Simulation summary

ZrCu2 (P6/mmm) was studied in DFT (r2SCAN), where its cell volume per atom equals 15.1 Å³ per atom.
LiOH·H2O (C2/m) was studied in DFT (r2SCAN), where its theoretical density equals 1.55 g cm⁻³, its E_hull (compound itself excluded from the hull) equals -18 meV atom⁻¹ and its cohesive energy equals 3.74 eV atom⁻¹. When it is measured, the density is 1.51 g/cm³ (monoclinic).
Rb3Au3PbTe (R3m) was studied in r2SCAN+rVV10, where its bulk modulus equals 21 GPa.
Within DFT (PBEsol), PbHgF6 (R-3) is found to have a magnetization M of 0.00 μ_B/atom.